r2SCAN gives Cu substituting for Al at the Σ3 (111)[1-10] symmetric tilt grain boundary in CsCl-type NiAl (one solute atom per 0.57 nm²) (remark: not checked against measurements) a segregation energy from a substitutional site in bulk NiAl (negative if bound) (most stable site) of -0.01 eV.